Simulation summary

[r²SCAN+U] NaCu(SO4)F (#15): ΔHf = -1.77 eV per atom
[DFT-HSE06] strontium tantalum oxide (Sr3Ta2O8) (#166): ΔHf = -3.03 eV per atom
[DFT-r2SCAN] Ca3Sn2O7 (Cmcm): ΔHf = -2.58 eV per atom
[DFT-r2SCAN] manganese iron silicide (MnFe3Si8) (#123): ΔHf = -0.20 eV per atom
[DFT-r2SCAN] HfZr2Rh3 (P-3m1): ΔHf = -0.82 eV per atom
[LAK] CsZn4P3 (P4/mmm): ΔHf = -0.47 eV per atom
[DFT-r2SCAN] Cu3Au-type MnPd3: ΔHf = -0.36 eV per atom
[DFT-r2SCAN] intermetallic Tc3Ir (#194): ΔHf = -0.25 eV per atom
[DFT-r2SCAN] zinc selenide (ZnSe) (#225): ΔHf = -0.53 eV per atom [expt.: ZnSe (F-43m): formation enthalpy -163 kJ/mol (298 K)]
[r²SCAN+rVV10] Li4BaSb2 (R-3m): ΔHf = -0.92 eV per atom
[DFT-r2SCAN] KSCN (Pbcm): ΔHf = -0.53 eV per atom [expt.: formation enthalpy -200.16 kJ/mol (298 K)]
[DFT-r2SCAN] potassium barium bismuth oxide (KBaBiO4) (#107): ΔHf = -1.84 eV per atom
[r²SCAN+rVV10] silver beryllium tin telluride (Ag2BeSnTe4) (#121): ΔHf = -0.18 eV per atom
[DFT-r2SCAN] barium cobalt silicide (BaCoSi2) (#63): ΔHf = -0.21 eV per atom
[DFT-r2SCAN] NaLiB2N2H10 (P-1): ΔHf = -0.43 eV per atom
[DFT-HSE06] wurtzite CdO (#186): ΔHf = -1.02 eV per atom [expt.: CdO (monteponite, Fm-3m): formation enthalpy -1.34 eV/atom (298 K)]
[DFT-r2SCAN] intermetallic Sm4Cd3 (#148): ΔHf = -0.29 eV per atom
[DFT-r2SCAN] Ti4WC4 (I4/m): ΔHf = -0.80 eV per atom
[rev-vdW-DF2] niobium telluride (NbTe5) (#63): ΔHf = -0.20 eV per atom
[DFT-r2SCAN] vanadium iron antimonide (VFeSb) (#216): ΔHf = -0.12 eV per atom
[DFT-r2SCAN] intermetallic Pr4CoSn8 (#25): ΔHf = -0.63 eV per atom
[DFT-r2SCAN] Cu2BeSiTe4 (#121): ΔHf = -0.18 eV per atom
[DFT-r2SCAN] Ba(ClO3)2 (#43): ΔHf = -0.87 eV per atom [expt.: Ba(ClO3)2 (phase not stated): formation enthalpy -182.3 kcal/mol (298 K)]
[r²SCAN+rVV10] AgCuZnGeTe4 (#82): ΔHf = -0.18 eV per atom
[r²SCAN+rVV10] SbI (#12): ΔHf = -0.21 eV per atom
[DFT-r2SCAN] intermetallic TaCo2Pd (#166): ΔHf = -0.16 eV per atom
[DFT-r2SCAN] intermetallic La2Cu2Pb (#65): ΔHf = -0.42 eV per atom
[DFT-r2SCAN] titanium iron antimonide (Ti10FeSb5) (#97): ΔHf = -0.53 eV per atom
[DFT-HSE06] cesium cobalt palladium selenide (Cs2CoPd2Se4) (#69): ΔHf = -0.89 eV per atom
[DFT-r2SCAN] ZrNiSi (Pnma): ΔHf = -0.94 eV per atom
[DFT-r2SCAN] Pr2C2Te (#15): ΔHf = -0.90 eV per atom
[DFT-r2SCAN] MgB2C2 (#64): ΔHf = -0.23 eV per atom